Calculated properties

CCSD(T)//ωB97X-D3(BJ) gives the gas-phase dissociation La(iPrCp) → La + iPrCp (remark: not checked against measurements; a ground state's spin is unsure; spin-contaminated; an atom's spin-orbit lowering may be too small) a BDE at 0 K of 4.07 eV.